Simulation summary

Within optB88-vdW on rev-vdW-DF2 geometries, an ordered monolayer of the phosphonic acid C12H27O3P (R-PO(OH)2 → RPO3H* + ½ H2, R = dodecyl) on uncoated θ-TaN(0001) whose outermost layer is Ta (packing density 3.36 molecules/nm², 1 per supercell) (remark: not checked against measurements; the uncoated surface has a lower, rebuilt form; a packing that reacted further is lower, so the layer may not last) is found to have a ΔE_rxn per molecule (vs uncoated surface + gas, negative if favourable) of -4.32 eV. A surface C atom (bonded to 2 H and O, and to O of the adsorbate; 0.1 Å below the adsorbate-free surface's top heavy atom) beside reacted O2 (turned into HO2 (with H from the slab, on C)) on α-cristobalite SiO2(101) with 4.9 OCH3 per nm² (coverage 0.61 per nm²) was studied in r2SCAN ΔSCF on r2SCAN+rVV10 geometries (remark: its lab check passed, but had no case like this; other products may be lower), where its C 1s BE (vs. E_vac of the adsorbate-free surface, one-point calibration to experiment) equals 292.77 eV. The Al-Li pair (Al_Ga–Li_Ga) in wurtzite gallium nitride (P63mc) (spin magnetic moments of 3 and 2 μB in charge states +1 and 0, respectively) was studied in hybrid DFT (HSE06) (remark: the same atoms are lower as another defect; the spin is unsure), where its (0/+) donor level above the valence band equals 0.05 eV and its donor ionization energy (0/+) equals 3.16 eV. H interstitial in amorphous In-W-Zn-O (In:W:Zn = 3:1:2) (charge +1 (hydroxyl), O–W bond length 2.10 Å, O–In 2.25 and 2.57 Å, H to next O 1.59 Å) was studied in DFT (r2SCAN) (remark: a learned potential made the glass; this method's wavenumbers just missed their lab check), where its harmonic O–H stretch wavenumber equals 2934 1/cm, its O–H bond distance equals 1.004 Å and its Bader atomic charge of H equals 0.64 e. Within PBEsol ΔSCF on r2SCAN+rVV10 geometries, a surface O atom (bonded to 4 Mg, and to Sn of the adsorbate; 0.4 Å above the adsorbate-free surface's top heavy atom) beside intact adsorbed Sn(NMe2)4 on clean (100) surface of MgO (adsorbed at an areal density of 0.71/nm²) (remark: its lab check passed, but had no case like this) is found to have an O 1s BE (vs. E_vac of the adsorbate-free surface, one-point calibration to experiment) of 534.23 eV and an oxygen 1s core-electron binding energy shift (ΔCEBE) from the same level in the substrate of 0.19 eV. The band of the antisymmetric stretch of H bonded to B and Ru (mixed with the symmetric stretch of H bonded to B and Ru; the lower in wavenumber of 2 such; one mode per cell) at the reacting site after the step BH3 → BH2* + H* on Ru(0001) (clean) (slab model with a cell area of 1.0 nm²) was studied in r2SCAN+rVV10 (remark: not checked against measurements; the product may have lower forms), where its IR intensity per cell with the field normal to the surface equals 0.0 km/mol. the gas-phase dissociative ionization e⁻ + InCl(NEt2) → In(NEt2) + Cl⁺ + 2 e⁻ was studied in CCSD(T)//ωB97X-D3(BJ) (remark: not checked against measurements), where its thermochemical threshold E_th(0 K) equals 15.21 eV. Mn on the Ni site at the Σ11 (113)[1-10] symmetric tilt grain boundary in fluorite NiSi2 (solute coverage of one atom per 0.72 nm²) was studied in RPBE (remark: not checked against measurements; the cut leaves faces that lie above the crystal's plain ones), where its change in ideal work of separation per segregant atom, Rice-Wang thermodynamic model, segregant remaining at its as-fractured site (negative if embrittling) equals 0.72 eV.